With HSE06 ΔSCF on r2SCAN+rVV10 geometries, we obtain for a surface Hf atom (bonded to 6 O, and to Cl of the adsorbate; 1.6 Å below the adsorbate-free surface's top heavy atom; one of 2 alike) beside intact adsorbed SOCl2 on hydroxylated m-HfO2(-111) with terminal and bridging OH coverages of 2.3 and 2.3 nm⁻² (surface concentration Γ = 0.76 nm⁻²) (remark: its lab check passed, but had no case like this; partly dissociated, with a bond stretched by over 18%; its calibration, in a metal, may not carry over; at best metastable, as a reacted form is lower; less sure for a transition metal in a compound) a core-level Hf 4f7/2 binding energy (from the vacuum level of the adsorbate-free surface, calibrated to one measured line) of 21.50 eV.